compound, system, theory, remark, net Mo loading per cycle at T = 400 °C [atoms/nm²]
"thermal-mode ALD Mo on Mo(110) (precursor: Mo(CH2CHCHCH2)3, co-reactant: N2H4)", "doses: 10 Pa for 2 s then 100 Pa for 10 s, with 5 s purges", a mean-field microkinetic model on r2SCAN+rVV10//rev-vdW-DF2 (worse than guessing on published processes), "this model missed its lab check; the precursor already loosens a ligand as it lands; the model has no sink for the precursor's carbon, so any that stays limits growth; saturation is unsure, as dense layers rebuild the surface; no growth of Mo, with solid MoC favoured; that may be false, as this functional puts deposition too far uphill", 0.013